Ca2Ir2Ni [No. 71], (100) surface plane, slab thickness = 10.8 Å by r2SCAN+rVV10 -> theoretical band gap 0.00 eV
Cd2HgS5Zn2 [No. 8] by PBEsol -> theoretical band gap 0.88 eV
Mn4Sn4Y3 [No. 71] by HSE06 -> theoretical band gap 0.00 eV
GeSi2Ti2V [No. 65], (100) surface plane, slab thickness = 10.6 Å by HSE06 -> theoretical band gap 0.00 eV